Calculated properties

gaseous (CH3)3SiCHSi(CH3)3 | ωB97M-V//ωB97X-D3(BJ) (remark: not checked against measurements) | adiabatic ionization potential with rearrangement of the cation: 5.96 eV